Calculated properties

formula	space group	case	method	O K-edge E_0 (first inflection, HSE06) [eV]	photon energy of the first O K-edge NEXAFS peak at the HSE06 level [eV]	O 1s photoabsorption cross section at the lowest-energy peak (HSE06) [Mb]	position of the oxygen K-edge absorption maximum calculated with HSE06 [eV]
NaCu(SO4)F	C2/c, monoclinic	element: O, hole: whole	HSE06, with a whole hole	531.0	531.33	0.136	538.0